MACE-MPA-0 (machine-learned potential) run on tetragonal ZnIr3Cr2 (space group P4/mmm) finished: bulk modulus = 253 GPa
MACE-MPA-0 (machine-learned potential) run on Ir3Fe3Pd (space group Cmcm) finished: bulk modulus = 201 GPa